When [Pt(C6H5N3)(OH)(H2O)2]+ in aqueous media (square planar, singlet, ligand bound by 1 ring N, protonated at ring N; ligand, in any protonation state: benzotriazole) is calculated with B3LYP-D4/C-PCM with 12 explicit outer waters, the mean bond length from Pt to the ligand's ring N is 1.985 Å, the mean bond length from Pt to hydroxide is 2.016 Å, the mean bond length from Pt to water is 2.072 Å, the number of hydrogen bonds donated to the outer waters is 5 and the number of hydrogen bonds accepted from the outer waters is 4.